Computed values

| crystal | case | method | remark | ε(+1/0) − E_VBM (monolayer WS2) [eV] |
|---|---|---|---|---|
| W vacancy (V_W) close to the interface between amorphous HfO2 and the underlying monolayer WS2 | 3.1 Å into monolayer WS2 from interface 2, site bonded to 6 S | r2SCAN+rVV10 | one site in one model; a metastable level in HSE06; the carrier is trapped on other atoms nearby; not converged with the cell's size; the same calculation in HSE06 missed its lab check | 0.16 |